First-principles data

With r²SCAN, we obtain for a neutral Mg-on-Cu antisite in MgCuSb (space group Cmc21) (24-atom cell) an average outward relaxation of the first-neighbor shell around the defect of 0.118 Å and a maximum change in position of a host atom of 0.182 Å. Calculations on a neutral Pd-on-S antisite (next to 1 Ag and 3 V) in V2PdAgS4 (space group P-3m1) (32-atom cell) with r²SCAN yield an average outward relaxation of the first-neighbor shell around the defect of 0.148 Å and a maximum change in position of a host atom of 0.154 Å.